First-principles data

[r²SCAN on HSE06 geometries] beta-N₄Si₃ (space group P6₃/m, no. 176), point defect Tc_Si, charge +2, spin 1/2, about Cs symmetry, nucleus: Tc with 4 N at 1.82 to 1.85 Å, part of the defect and with the most spin (remark: transition-metal guests' couplings missed their lab check; the orbital term is left out, and may be large): isotropic hyperfine coupling constant a_iso of ⁹⁹Tc = -244 MHz, ⁹⁹Tc dipolar hyperfine constant b (A∥ = a + 2b) = 96.9 MHz